DFT results

Calculations on Mo(PhEt) adsorbed on Mo(321) (PhEt: ethylbenzene) with RPBE//rev-vdW-DF2 (remark: the same calculation in rev-vdW-DF2 missed its lab check) yield a formation energy relative to Mo(s), CH4(g) and H2(g) of 8.18 eV. Calculations on a Mn substitutional in Si (charge -2, spin 5/2, about Td symmetry, nucleus: Mn with 4 Si at 2.43 to 2.44 Å, part of the defect and with the most spin) with r2SCAN on HSE06 geometries (remark: not checked against measurements) yield an e²Qq/h (⁵⁵Mn) of 0.00 MHz. Calculations on the gas-phase dissociative ionization e⁻ + hmds → (CH3)3SiN + SiMe3⁺ + 2 e⁻ (parent molecule: bis(trimethylsilyl)aminyl radical) with PBE0-D3(BJ)//ωB97X-D3(BJ) (remark: not checked against measurements) yield a 0 K thermochemical limit for the reaction of 10.50 eV. With r2SCAN+rVV10, we obtain for the etch step (*O)3SiH + HF(g) → (*O)3SiF + H2(g) (HF replacing H) on OH-terminated SiO2(101) (α-cristobalite, single silanols, 4.9 OH nm⁻²) (1.63 nm² cell) an energy of the highest occupied state of the initial slab, referenced to vacuum of -8.08 eV, a slab LUMO energy vs. vacuum before the reaction step of -1.38 eV and a change in surface-normal dipole per cell at the TS vs. the pre-reaction surface (outward positive) of -0.19 e Å. With r2SCAN+rVV10, we obtain for a slab model of the monoclinic HfO2 (010) surface (P21/c, free-standing, 6 cation layers) (2×1 cell, bare) (remark: not checked against measurements) a CN_eff (cation layer 1 from the surface, two-face average) of 5.3, a CN_eff (cation layer 2 from the surface, two-face average) of 6.5 and a CN_eff (cation layer 3 from the surface, two-face average) of 6.6. Calculations on one O atom captured by the Al monovacancy in cubic AuAl2 [Fm-3m, #225] (O next to 3 Al, one Au atom moved from its own site to a site of Al, including the vacancy's formation, O taken from O2 gas, removed Al referred to the pure element) with PBEsol on rescaled r2SCAN geometries (remark: not checked against measurements) yield an energy of solution ΔE_sol (ZPE not included) of -0.87 eV and a heat of solution with the ZPE correction calculated in r2SCAN of -0.84 eV. Calculations on monoclinic RhF5 [P21/c, #14] with r2SCAN+rVV10//rev-vdW-DF2 (remark: not checked against measurements; open d shells are described poorly without a U) yield a Gibbs free energy of formation at 200 °C from solid Rh and F2 gas at 1 bar (harmonic approximation) of -1.225 eV/atom, a Gibbs free energy of formation at 300 °C from solid Rh and F2 gas at 1 bar (harmonic approximation) of -1.162 eV/atom and a Gibbs free energy of formation at 400 °C from solid Rh and F2 gas at 1 bar (harmonic approximation) of -1.099 eV/atom. Calculations on an O atom (bonded to 1 Al at 1.75 Å and 2 Hf at 2.08 to 2.13 Å; 2.1 Å from the defect's centre; 0.6 Å into the amorphous Al2O3 from the interface) at an O vacancy (charge +2; 1.9 Å into the amorphous Al2O3 from the interface) in a stack of amorphous HfO2 on an amorphous Al2O3 substrate with HSE (remark: one small model of the interface; includes a wider rearrangement of the stack) yield a ground-state IAO charge of O of -0.81 e.